## BiAlO₃ (bismuth aluminum oxide) (Cmcm, orthorhombic)
HSE06 hybrid DFT results
remark: without LO-TO splitting
top optical phonon: 738 cm⁻¹

## Ba₄H₄ICl₃ (P4mm, tetragonal)
r2SCAN+rVV10 results
energy of formation: -1.78 eV per atom